First-principles data

pair of neutral Si and In atoms in vacuum, lowest electronic state found by scalar-relativistic r2SCAN -> HOMO energy at 2 Å -4.58 eV, HOMO energy at 2.2 Å -4.77 eV
amorphous In-Zn-O with In:Zn = 1:3, Zn atom (bonded to 4 O; 3.54 Å from the defect) at interstitial H (charge +1; as a hydroxyl; nearest metals Zn at 2.5 Å, In at 2.6 Å, Zn at 2.6 Å, Zn at 2.6 Å and Zn at 2.6 Å) by r²SCAN (remark: such values missed their lab check; a learned potential made the glass) -> ⁶⁷Zn NMR quadrupolar coupling parameter C_Q 17.3 MHz, EFG asymmetry parameter η 0.70
amorphous InGaZnO4 of low density (4.75 g/cm³), O atom (bonded to 2 In and 1 Zn; 2.51 Å from the defect) at interstitial H (charge -1; as H on metal; nearest metals In at 1.9 Å, Zn at 1.9 Å, In at 2.3 Å, Ga at 3.1 Å and In at 3.3 Å) by r²SCAN (remark: not checked against measurements; a learned potential made the glass; usually not the lowest form at this charge; includes a lasting rearrangement of the glass; without the cell's charged background, about 0.2 eV higher per unit of positive charge; with the core hole its sign may differ) -> O 1s binding energy shift in the initial-state approximation, relative to the O mean in the pristine film -0.70 eV, O 1s binding energy shift in the initial-state approximation, relative to the same atom without the defect -0.36 eV
c-boron nitride, P substitutional on N, neutral, 1e20 defects/cm³ by PBEsol (partly with r2SCAN force constants) + T-matrix and Boltzmann transport (remark: the same calculation in r2SCAN missed its lab check) -> mean phonon-defect scattering rate τ⁻¹ at a frequency of 3 THz 0.065 ns⁻¹, mean phonon-defect scattering rate τ⁻¹ at a frequency of 4 THz 0.22 ns⁻¹, mean phonon-defect scattering rate τ⁻¹ at a frequency of 6 THz 1.4 ns⁻¹, mean phonon-defect scattering rate τ⁻¹ at a frequency of 8 THz 6.5 ns⁻¹, mean phonon-defect scattering rate τ⁻¹ at a frequency of 12 THz 130 ns⁻¹, mean phonon-defect scattering rate τ⁻¹ at a frequency of 16 THz 110 ns⁻¹
bare (-111)-oriented monoclinic HfO2 surface, ordered monolayer of the phosphonic acid C11H25O4P (R-PO(OH)2 → RPO3H* + H*, R = 11-hydroxyundecyl, H* on a surface anion), 2.29 molecules per nm², 1 per cell by r2SCAN+rVV10 on rev-vdW-DF2 geometries (remark: not checked against measurements; protons moved, so the layer isn't quite the equation's product) -> average reaction energy per adsorbate (uncoated surface and gas as reference, negative = favourable) -4.85 eV
the reaction CH3CN* → CH2CN* + H* on Si-terminated CoSi2(111) by rev-vdW-DF2 (remark: not checked against measurements) -> energy of reaction with all species adsorbed separately 0.53 eV
AlN(0001), with NH2 on three in four of the top Al atoms and NH3 on the rest, Zr atom (bonded to 4 Cl, and to 3 N of the surface) of intact adsorbed ZrCl4, coverage 1.00 per nm² by HSE06 ΔSCF on r2SCAN+rVV10 geometries (remark: not checked against measurements; the slab has an unscreened polarization field; less sure for a transition metal in a compound) -> XPS chemical shift of Zr 3d5/2 vs. Zr bonded to 4 Cl in ZrCl4(g) -3.94 eV
zinc blende GaN with Mg on 8.33% of the cation sites and O on 8.33% of the anion sites, stress-free, one quasi-random Ga44Mg4N44O4 cell by r²SCAN (remark: not checked against measurements) -> energy above the wurtzite phase 8.8 meV per formula unit
α-cristobalite SiO2(101) with 4.9 Q³ silanols/nm², surface O atom (bonded to Si, and to Al of the adsorbate; 0.3 Å below the adsorbate-free surface's top heavy atom) beside the adsorbed product of the step O-H* + AlCl3 → O-AlCl2* + HCl, coverage 0.61 per nm² by HSE06 ΔSCF on r2SCAN+rVV10 geometries (remark: its lab check passed, but had no case like this; the product may have lower forms) -> E_B(O 1s) (adsorbate-free surface E_vac = 0, calibrated to one experimental line) 537.08 eV, ΔE_B(O 1s) relative to the substrate line -0.87 eV
amorphous InGaZnO_x (In/Ga/Zn molar ratio 1/3/6), O atom (bonded to 1 In and 3 Zn; 3.21 Å from the defect) at interstitial H (charge -1; as a hydroxyl; nearest metals Ga at 2.3 Å, Zn at 2.4 Å, Zn at 2.7 Å, Zn at 2.8 Å and In at 3.0 Å) by r²SCAN (remark: such values missed their lab check; a learned potential made the glass; metals trap two of the electrons, and in HSE06 such forms are almost never as stable as charge +1) -> ¹⁷O quadrupole coupling constant (C_Q) -2.49 MHz, EFG asymmetry parameter η 0.73
wurtzite GaN with Zn on 8.33% of the cation sites and Ta on 4.17% of the cation sites, stress-free, one quasi-random Ga42Zn4Ta2N48 cell, single domain by r²SCAN (remark: not checked against measurements) -> piezoelectric coefficient e33 0.79 C/m², piezoelectric coefficient e31 -0.38 C/m², piezoelectric coefficient e15 -0.26 C/m², clamped-film piezoelectric coefficient e31,f -0.60 C/m²
β-trisilicon tetranitride, Se substitutional on N, in its lowest form at each charge by HSE (remark: not checked against measurements) -> lowest principal value of the defect elastic dipole, q = +1, Fermi energy at the valence-band maximum (expansion positive) 9.1 eV, intermediate principal double-force moment of the defect (elastic dipole, positive = expansive), charge +1, Fermi level at the top of the valence band 20.1 eV, highest principal component of the elastic dipole tensor, P_max (charge state +1, Fermi level at the valence band maximum, positive for expansion of the host) 26.0 eV
reaction Zr(CH3NCH2)(N(CH3)2)2(Cp)* → Zr(N(CH3)2)2(Cp)* + CH3NCH2* on Si-terminated ZrSi2(021) (axes c < a < b) by rev-vdW-DF2 -> Zr-N bond length in the transition state (breaking bond) 3.00 Å, absolute value of the transition-state imaginary frequency, frozen slab 139 cm⁻¹, net Bader charge on the adsorbate in the activated complex -1.23 e, ZPE(TS) − ZPE(reactant state) -0.04 eV
elementary step CH2C(O)O* + O* → CHC(O)O* + OH* on Ir(111) by optB88-vdW//rev-vdW-DF2 (remark: the same calculation in rev-vdW-DF2 missed its lab check) -> barrier height from the separately adsorbed reactants 1.60 eV
a free-standing (0001) film of 8 cation layers cut from α (corundum, R-3c) Al2O3, indexed on a 4.8 × 4.8 × 13.0 Å cell, with 1 H2O taken up on each face per 20 Å² cell by one-shot HSE06 on r2SCAN+rVV10 orbitals and geometries (remark: not checked against measurements; sensitive to the arrangement of H) -> change in ionization potential relative to the bare film (from the bulk VBM, averaged over both surfaces) 1.04 eV
twin boundary on (31-44) in hcp Re by r²SCAN (remark: not checked against measurements) -> bulk cleavage energy on the grain boundary planes 7.45 J m-2
polar orthorhombic (Pca21) ZrO2 with Sc on 6.25% of the cation sites and F on 3.12% of the anion sites, stress-free, one quasi-random Zr30Sc2O62F2 cell, single domain, axis 1 the long one and 3 along the polarization as counted from fluorite by r²SCAN (remark: not checked against measurements) -> elastic stiffness coefficient c44 (Voigt notation) 84 GPa, elastic stiffness coefficient c55 (Voigt notation) 82 GPa, elastic stiffness coefficient c66 (Voigt notation) 117 GPa
SiO adsorbed on Al/Rh-terminated RhAl(110) by rev-vdW-DF2 -> shortest adsorbate-to-substrate O–Al bond distance 1.84 Å, shortest adsorbate-to-substrate Si–Rh bond distance 2.33 Å, shortest adsorbate-to-substrate Si–Al bond distance 2.55 Å, O–Si bond length in the adsorbate 1.62 Å
IrSi (iridium monosilicide) (Pnma), Si interstitial by RPBE (remark: the same calculation in r2SCAN missed its lab check on diffusion in compounds; the perfect crystal would probably distort at 0 K; a lower path may exist; the crystal distorts easily, so it may depend on the cell) -> E_m (∥ a) 1.13 eV
GaAs (gallium monoarsenide) (P63mc), inclusion of four cubically stacked layers on (0001), both faces together, repeated every 59 Å by r²SCAN (remark: not checked against measurements; a shift away from the gap comes only from the repetition) -> calculated narrowing of the energy gap E_g 0.008 eV, ΔE_VBM (E_VBM minus that of the perfect crystal) -0.011 eV, CBM shift relative to the perfect crystal -0.019 eV
Hf2CuGe4 (Cmcm), r2SCAN structure, axes c < a < b by LAK -> Sharvin conductance per unit area through the (111) plane 0.358 ×10¹⁵ S/m²
anation of [Ga(H2O)6]³⁺ by CN⁻ in aqueous medium to yield [Ga(CN)(H2O)5]²⁺ and H2O, ligand, in any protonation state: cyanide by PBE0-D3(BJ)/SMD//B3LYP-D4 with no outer waters (remark: the same calculation in ωB97M-V/SMD missed its lab check; the method's mean absolute error on like measurements is 8.8 log units) -> log stability constant (log₁₀ K) at 25 °C 15.3
reaction acac* → CH3C(O)CHC(CH2)O* + H* on Al-terminated θ-CuAl2(001), acac: acetylacetonate by harmonic transition-state theory on optB88-vdW//rev-vdW-DF2 (remark: the same calculation in rev-vdW-DF2 missed its lab check on barriers; the surface itself rearranges) -> log10 k_f(200 °C) in s⁻¹ 2.8, log10 k_f(300 °C) in s⁻¹ 4.5, log10 k_f(400 °C) in s⁻¹ 5.7, log10 of the reverse rate constant in s⁻¹ at 300 °C, per site at unit coverages 3.3
HfF4 (100), reaction HfI2* + F* + HI(g) → HfI3* + HF(g) at a top Hf atom (originally bonded to 6 F), 1.52 nm² cell by RPBE//r2SCAN+rVV10 (remark: not checked against measurements; a state may be metastable) -> reaction energy of ligand uptake 1.22 eV
amorphous InGaZnO_x (In/Ga/Zn molar ratio 1/3/2), O atom (bonded to 2 In and 1 Ga; 2.58 Å from the defect) at an O vacancy holding one H (charge -1; as H on metal; the missing O was bonded to 1 In and 2 Ga; nearest metals Ga at 1.8 Å, Ga at 2.0 Å, Ga at 2.8 Å, In at 3.0 Å and Zn at 3.3 Å) by LAK on r2SCAN geometries (remark: such values missed their lab check; a learned potential made the glass; metals trap two of the electrons, and in HSE06 such forms are almost never as stable as charge +1; includes a lasting rearrangement of the glass) -> ¹⁷O quadrupole coupling constant (C_Q) 5.60 MHz
the first intermediate in the aqueous cleavage of the Ge-Ge bond of Ge(GeH3)(SiH3)(OH)-GeH3 (a cluster model of SiGe) by OH⁻, 3 further explicit waters, etchant at 1 mol/L, associative path; at this point: adduct by B3LYP-D4/C-PCM -> Ge(central)–Ge(leaving) bond length 2.438 Å
deprotonation of aqueous [Ru(H2O)6]³⁺ to give [Ru(OH)(H2O)5]²⁺ and H⁺ by r2SCAN-D4/SMD//B3LYP-D4 with 12 explicit outer waters (remark: the same calculation in ωB97M-V/SMD missed its lab check; the method's mean absolute error on like measurements is 2.6 log units) -> acid dissociation constant (pKa) at 25 °C -2.1
CH3CH2CH2* dissociation to CH3CHCH2* + H* at the (111) surface of rhodium by rev-vdW-DF2 -> C-H bond length in the transition state (breaking bond) 1.45 Å, absolute value of the transition-state imaginary frequency, frozen slab 779 cm⁻¹, net Bader charge on the adsorbate in the activated complex -0.06 e, ZPE(TS) − ZPE(reactant state) -0.12 eV
short-circuited MIM structure (insulator: wurtzite AlN(0001), electrodes: RhAl(110)), 8 cation planes thick, CsCl-type RhAl strained to fit the film, abrupt single-domain model by r2SCAN+rVV10 (remark: not checked against measurements; the electrode is strained by up to 6.4%; sensitive to the k-mesh) -> out-of-plane internal field E_int in the film (positive if parallel to the polarization) -0.8 MV/cm
Zr2Si (dizirconium silicide) (I4/mcm), (101) top surface, current along [11-1], single crystal with fully diffuse surfaces by r2SCAN + a Boltzmann size-effect model (remark: not checked against measurements; its bulk resistivity comes from a calculation that missed its lab check) -> electrical resistivity at T = 295 K for a square cross-section interconnect line with 5 nm width 81.4 μΩ cm, electrical resistivity at T = 295 K for a square cross-section interconnect line with 10 nm width 53.6 μΩ cm, electrical resistivity at T = 295 K for a square cross-section interconnect line with 20 nm width 39.6 μΩ cm
reactant complex of the gas-phase ligand exchange Pt(CH3)3Cp + BH3 → PtH(CH3)2Cp + BH2CH3, singlet by ωB97X-D3(BJ) -> entropy relative to the separated reactants at 298 K and 1 bar -166.3 J/(mol K), C–B distance for the extra bond between the two reactants 1.66 Å, Mayer bond order of the additional C–B bond between the two reactants 0.82, net charge of the first reactant fragment from Hirshfeld population analysis 0.34 e
H_O in a-GaZnO (Ga:Zn = 1:5) by r²SCAN (remark: a learned potential made the glass; not checked against measurements) -> reaction energy per H for filling the vacancy with H from H2(g), standard deviation over sites (q = 0 empty, q = +1 filled, E_F at CBM) 0.27 eV, reaction energy per H for filling the vacancy with H from H2(g), standard deviation over sites (q = +2 empty, q = +1 filled, E_F at CBM) 0.49 eV